Computed values

Calculations on Cu2InAlO4 (space group P2/m) with PBE yield a direction-averaged hole mass mh (harmonic mean) of 1.213 m0.
Calculations on LaLuTaNbO8 (space group P2) (-1% biaxial strain in the (010) plane) with LAK yield a direction-averaged hole mass mh (harmonic mean) of 2.028 m0.
Calculations on GaAl2BN4 (space group P-6m2) with PBE+D3(BJ) yield a direction-averaged hole mass mh (harmonic mean) of 0.530 m0.
Calculations on Al6AsSb5 (space group Cm) with SCAN yield a direction-averaged hole mass mh (harmonic mean) of 0.206 m0.
With WC, we obtain for BiSbSTe2 (space group R3m) a direction-averaged hole mass mh (harmonic mean) of 0.175 m0.
With PBEsol, we obtain for Pb2HfSnO6 (space group Pmm2) a direction-averaged hole mass mh (harmonic mean) of 0.635 m0.
With PBE, we obtain for MgZn2O3 (space group Cmc21) (remark: doubtful) a direction-averaged hole mass mh (harmonic mean) of 0.814 m0.
Calculations on PbGeSiN4 (space group Pm) with LDA (remark: doubtful) yield a direction-averaged hole mass mh (harmonic mean) of 1.572 m0.
Calculations on beta-Si3N4 (-1% axial strain in the [1-100] direction) with r²SCAN yield a direction-averaged hole mass mh (harmonic mean) of 1.002 m0, a strain energy Es of 1.105 meV atom⁻¹ and a uniaxial stress (tension positive) of -3.378 GPa.
With rSCAN, we obtain for ordered In0.5Ga0.5S (space group P-6m2) a direction-averaged hole mass mh (harmonic mean) of 0.400 m0.
With PBEsol, we obtain for Rb3TaNb2O9 (space group Cm) (in the unit cell of K3TaNb2O9) (remark: doubtful) a direction-averaged hole mass mh (harmonic mean) of 1.433 m0.
With SCAN, we obtain for ordered Mg0.25Zn0.75O (space group Pmm2) (+1.5% (001) biaxial strain, out-of-plane dimension fixed) (remark: doubtful) a direction-averaged hole mass mh (harmonic mean) of 0.691 m0.
Calculations on Cs2Se (space group P63/mmc) (0.5 GPa) with WC (remark: doubtful) yield a direction-averaged hole mass mh (harmonic mean) of 0.892 m0.
Calculations on WMo3S8 (space group P-6m2) (+2% biaxial strain in the (0001) plane, other dimensions held) with GFN1-xTB (tight binding) (remark: doubtful: it relaxed to a cell whose proportions differ from the given one's by over 8%) yield a direction-averaged hole mass mh (harmonic mean) of 0.837 m0, a strain energy Es of 8.652 meV atom⁻¹ and a mean in-plane normal stress in the tension-positive convention of 3.807 GPa.
Calculations on TaSbO5 (space group I4mm) (4 GPa) with PBEsol (remark: doubtful) yield a direction-averaged hole mass mh (harmonic mean) of 1.440 m0.
Calculations on Sn4S2SeTe (space group Pm) (biaxial ε∥ = -1%, (001) plane) with rev-vdW-DF2 (remark: doubtful: the gap is so narrow that the bands may be inverted) yield a direction-averaged hole mass mh (harmonic mean) of 0.211 m0.